Simulation summary

Within HSE06@PBE, zinc-blende ZnS in F-43m, No. 216 (external pressure of 2.5 GPa) is found to have a theoretical smallest direct gap of 3.549 eV. When ZnS (zincblende, F-43m) at ambient pressure is measured, the band gap is 3.8 eV (direct).